First-principles data

ScPd<sub>6</sub>Sb<sub>2</sub> (#12) / r²SCAN / G: 28.8 GPa / elastic modulus: 80.8 GPa / Poisson coefficient: 0.40 / crystal density: 10.2 g/cm3 / bulk modulus B: 138 GPa / universal anisotropic index: 1.3